Computed values

the aqueous cleavage of the B-O bond of B(OH)2-OB(OH)2 (a cluster model of B2O3) by water (helped by H3PO4), 3 further explicit waters, etchant at 1 mol/L, associative path
functional: r2SCAN-D4/SMD//B3LYP-D4
remark: this method missed its lab check
Gibbs free energy of association of the separated reactants into the reactant complex at 25 °C: 9.1 kJ/mol
activation free energy from the separated reactants to the first transition state (B–O bond formation) at 25 °C: 38.5 kJ/mol
free energy of the adduct intermediate relative to the isolated reactants at 25 °C: 25.5 kJ/mol
ΔG(separated reactants → TS2) for B–O bond cleavage with 2 transfers of H at 25 °C: 28.2 kJ/mol
relative free energy of the product complex (PC) at 25 °C, with the sum of the isolated reactants set to zero: 4.4 kJ/mol

reaction RuCl2(CO)3(g) + CH3OH(g) → Ru(s) + HCHO(g) + 3 CO(g) + 2 HCl(g)
functional: r2SCAN+rVV10//rev-vdW-DF2
remark: this method missed its lab check, putting depositions too far uphill
reaction energy from total electronic energies: 3.76 eV
free energy of reaction, ΔGr, at 200 °C and a partial pressure of 1 bar for each gas: 0.75 eV
free energy of reaction, ΔGr, at 300 °C and a partial pressure of 1 bar for each gas: 0.21 eV
free energy of reaction, ΔGr, at 400 °C and a partial pressure of 1 bar for each gas: -0.32 eV

cubic aluminum arsenide (AlAs) (F-43m), four-layer hexagonal inclusion on (111), both faces together
functional: HSE06 on r2SCAN geometries
remark: not checked against measurements
planar fault energy: 49.5 mJ/m²

InGaZnO4 in the amorphous phase, Ga atom (bonded to 4 O; 3.55 Å from the defect) at an O vacancy holding two H (charge +2; as one H on metal and a hydroxyl; the missing O was bonded to 2 In and 1 Zn; nearest metals In at 2.0 Å, In at 2.3 Å, Zn at 2.7 Å, Ga at 3.4 Å and Ga at 3.6 Å)
functional: HSE06 on r2SCAN geometries
remark: such values missed their lab check; a learned potential made the glass; the structure isn't a minimum in HSE06; the sign means little, as η is near 1
⁷¹Ga QCC (C_Q): -17.4 MHz

θ-NTa, substitutional Sc impurity at the Ta site
functional: DFT (PBEsol)
remark: not checked against measurements
trace of the relaxation volume tensor: 0.8 Å³
formation energy sensitivity to equibiaxial tensile strain in the (001) plane, ∂E_form/∂ε: -68 meV/%
strain derivative of the defect formation energy under uniaxial tension along [100]: -24 meV/%

electron-induced loss of a singly charged oxygen cation from gas-phase ZrOF leaving neutral ZrF and 2 free electrons
functional: r2SCAN-D4//ωB97X-D3(BJ)
remark: not checked against measurements; a ground state's spin is unsure
thermochemical reaction threshold ΔE(0 K): 21.56 eV

gaseous TiH2Cl⁺, triplet, rearranged, cation of: chlorodihydridotitanium
functional: PBE0-D3(BJ)//ωB97X-D3(BJ)
remark: the singlet is spin-contaminated, so the true gap is probably about twice this
singlet–triplet electronic energy gap (ES − ET): 0.40 eV

In2O3 glass, reaction In-O + H2O → In-OH + H-O of one molecule with one In-O bond, at one 2.07 Å bond picked for a low transition state and for a low product, with the attacked In bonded to 5 O, and the leaving O to 3 In at angles of 90° and 143° to the bond, before the molecule comes
functional: r2SCAN+rVV10
remark: a learned potential made the glass
net Bader charge of the indium atom under attack: 1.91 e
partial charge (Bader) on the leaving O: -1.28 e

monoclinic HfO2 (P21/c), interstitial Ru, charge -1, spin 1/2, about C1 symmetry, nucleus: O with 3 Hf at 2.03 to 2.12 Å, 2.85 Å from the atom with the most spin
functional: hybrid DFT (HSE06)
remark: this charge is never the stable one
¹⁷O HFC principal value Aii (lowest in magnitude): -11.4 MHz
oxygen-17 hyperfine interaction tensor eigenvalue with the middle absolute value: -11.4 MHz
¹⁷O A-tensor eigenvalue of largest magnitude: -29.4 MHz
core-polarization contribution to the ¹⁷O isotropic hyperfine coupling constant: 4.69 MHz

the gas-phase ion-pair formation e⁻ + Sr(OH) → Sr⁺ + OH⁻ + e⁻
functional: ωB97M-V//ωB97X-D3(BJ)
remark: not checked against measurements
thermochemical reaction threshold ΔE(0 K): 7.99 eV

wurtzite GaN with In on 8.33% of the cation sites, (0001) film at +3% biaxial strain, one quasi-random Ga44In4N48 cell, single domain
functional: r2SCAN+rVV10
remark: this method missed its lab check
effective piezoelectric coefficient d33,f of a clamped film along the film normal: 3.79 pm/V

HfZrO4 (Pc), Al on Zr's site next to a vacancy of O, polar orthorhombic phase, Hf and Zr in alternate (001) planes, charge -1, on the O site with 2 Hf at 2.12 to 2.24 Å and 2 Zr at 2.15 to 2.26 Å, atom: O with 1 Al at 1.94 Å, 2 Hf at 2.05 to 2.24 Å and 1 Zr at 2.59 Å, 1.9 Å from the defect
functional: HSE06 ΔSCF on r2SCAN geometries
remark: such values missed their lab check
O 1s binding energy shift with respect to the corresponding site in the pristine bulk: -0.58 eV
O 1s core-level shift with respect to the site-averaged pristine bulk value: -0.35 eV

amorphous In-Ga-Zn-O (In:Ga:Zn = 1:3:2), Ga atom (neighbours O at 1.81, 1.82 and 1.84 Å; H at 1.69 Å; nearest metal Ga at 2.99 Å; 1.69 Å from the defect) at an O vacancy holding one H (charge +1; as H on metal; the missing O was bonded to 3 Ga; nearest metals Ga at 1.7 Å, Ga at 1.9 Å, Ga at 2.0 Å, Zn at 3.5 Å and Zn at 3.5 Å)
functional: LAK on r2SCAN geometries
remark: such values missed their lab check; a learned potential made the glass
⁷¹Ga QCC (C_Q): 22.6 MHz
EFG asymmetry parameter η: 0.64

Mo3Si (Pm-3n), off-center C on Si's site
functional: RPBE
remark: not checked against measurements
formation energy relative to the most stable C site in the extreme Mo-rich limit, where a native defect has zero formation energy: 0.00 eV
formation energy relative to the most stable C site in the extreme Si-rich limit, where a native defect has zero formation energy: 2.30 eV
formation energy above that of the most favorable C site, for chemical potentials at the middle of their allowed range: 0.57 eV

the aqueous cleavage of the Si-O bond of SiF3-OSiH3 (a cluster model of SiO2) by HF with H3O⁺, 3 further explicit waters, etchant at 1 mol/L, its parts already together, associative path
functional: LC-ωPBE-D3(BJ)/SMD//B3LYP-D4
remark: this method missed its lab check; the change with temperature is unreliable
log10 k (Eyring, per bond, k in s⁻¹, 80 °C, 1 M preassociated etchant): 3.3

Ir2 cluster on freestanding monolayer MoS2 with one in 16 top S atoms missing, lowest heaped or upright form
functional: r2SCAN+rVV10
r_min(Ir-Ir) within the cluster: 2.30 Å
minimum distance to surface S atoms: 2.29 Å
sum of the Bader charges of the cluster atoms: 0.15 e
net Hirshfeld spin moment of the cluster: 3.0 Bohr magnetons
adhesion energy relative to the free cluster frozen in its supported geometry (positive = bound): 3.07 eV

electron-impact ion-pair formation from gas-phase SnCl3(O2CH) giving SnCl2(O2CH)⁺ and Cl⁻
functional: PBE0-D3(BJ)//ωB97X-D3(BJ)
remark: not checked against measurements
thermochemical reaction threshold ΔE(0 K): 7.86 eV

α-Al2O3 (R-3c), P on O's site, charge -1, no free-carrier scattering, 1e20 defects/cm³
functional: PBEsol (partly with r2SCAN force constants) + T-matrix and Boltzmann transport
remark: the same calculation in r2SCAN missed its lab check on dopants that give free carriers; the defect's scattering is probably a little low
κ_lat perpendicular to c at room temperature: 27.0 W m-1 K-1
phonon thermal conductivity parallel to the c-axis at room temperature: 27.2 W m-1 K-1

gas-phase dissociative ionization e⁻ + GaCl2(OMe) → GaCl2⁺ + OCH3 + 2 e⁻
functional: r2SCAN-D4//ωB97X-D3(BJ)
remark: not checked against measurements
thermochemical reaction threshold ΔE(0 K): 11.67 eV

zinc blende Al0.67Sc0.33N with Y on 16.7% of the cation sites, stress-free, one quasi-random Al24Sc16Y8N48 cell
functional: r2SCAN+rVV10
remark: not checked against measurements
cell length a: 4.674 Å

amorphous In-Ga-Zn-O (In:Ga:Zn = 2:3:1), In atom (neighbours O at 2.10, 2.12, 2.22, 2.25 and 2.64 Å; H at 1.79 Å; nearest metal Ga at 3.25 Å; 1.79 Å from the defect) at interstitial H (charge -1; as H on metal; nearest metals In at 1.8 Å, Ga at 1.8 Å, Zn at 2.8 Å, Ga at 3.0 Å and In at 3.1 Å)
functional: DFT (r2SCAN)
remark: not checked against measurements; a learned potential made the glass; usually not the lowest form at this charge; without the cell's charged background, about 0.2 eV higher per unit of positive charge; with the core hole its sign may differ
In 1s binding energy shift in the initial-state approximation, relative to the In mean in the pristine film: 0.11 eV
In 1s binding energy shift in the initial-state approximation, relative to the same atom without the defect: -0.35 eV

cubic Cu (Fm-3m), hop of a single Sb impurity into an adjacent Cu vacancy, 2.53 Å jump with fractional vector 0, 0.5, 0.5
functional: PBEsol + a wind-force scattering model
remark: the same calculation in r2SCAN missed its lab check
K (= Z*w·ρ, j ∥ jump direction, negative along the electron flow): -315 uOhm cm

ZrO2:Sr (Pca2₁, 3.12% cation-site substitution, 1.56% of O sites vacant for charge balance), (111) film at +3% biaxial strain, one quasi-random Zr31SrO63 cell, uniform polarization reversal with oxygen crossing the cation planes, through Pbcm
functional: HSE06 on r2SCAN+rVV10 geometries
remark: not checked against measurements
polarization switching barrier: 175.8 meV per formula unit

the gas-phase dissociation TaO(OMe)3 → TaO(OMe)2 + OCH3
functional: r2SCAN-D4//ωB97X-D3(BJ)
remark: not checked against measurements
D_0: 4.81 eV